Computed values

Cu2MnPbTe4 (copper manganese lead telluride) (I-42m, #121), at 4 GPa by DFT-LDA → magnetization M 0.43 μ_B/atom